DFT results

Formula	Symmetry	System	Method	Mo–P nearest-neighbour bond length for charge +3 [Å]	Mo–P nearest-neighbour bond length for charge +2 [Å]	Mo–P nearest-neighbour bond length for charge +1 [Å]
zinc-blende InP	F-43m	interstitial Mo	r2SCAN+rVV10	2.45	2.49	2.57